Computed values

A surface Al atom (bonded to 6 Ni and 2 Al, and to F of the adsorbate; 0.3 Å above the adsorbate-free surface's top heavy atom) beside adsorbed atomic F on clean NiAl(110) (surface coverage 1.08 nm⁻²) was studied in r²SCAN+rVV10, where its shortest bond length Al-Ni equals 2.55 Å, its longest bond length Al-Ni equals 2.71 Å, its bond length Al-Al equals 2.90 Å and its bond length Al-F (to the adsorbate) equals 1.68 Å.